Computed values

| Crystal | Space group | Case | Functional | Remark | Result |
|---|---|---|---|---|---|
| Rh (rhodium) | Fm3̄m | random substitution of rhodium by phosphorus, 5.8 per 100 lattice sites | GGA-PBEsol | - | shortest distance from P to the nearest P 3.14 Å; shortest distance from P to the nearest Rh 2.32 Å; shortest distance from Rh to the nearest Rh 2.52 Å |
| clean Pt(111) | - | acetylacetone (enol) adsorbed, 1.07 nm² cell | transition-state theory on optB88-vdW//r²SCAN+rVV10 | not checked against measurements; its electronic state is in doubt | Arrhenius activation energy of molecular desorption (250 °C) 1.09 eV; log10 of the rate constant of molecular desorption in s⁻¹ (150 °C) 6.5; log10 of the rate constant of molecular desorption in s⁻¹ (250 °C) 9.0; log10 of the rate constant of molecular desorption in s⁻¹ (350 °C) 10.6; log10 of the rate constant of molecular desorption in s⁻¹ (450 °C) 11.8 |